Computed values

Formula; Case; Theory; Remark; one third of the trace of the 14N hyperfine tensor A, atom with the most spin, charge state +4 [MHz]
an O vacancy with added N near the interface of amorphous SiO2 on amorphous InGaZnO4; 5.6 Å into the amorphous SiO2 from interface 1; HSE06 hybrid DFT; "one site in one model; the passivant doesn't stay bonded at the defect; this method missed its lab check"; 17.3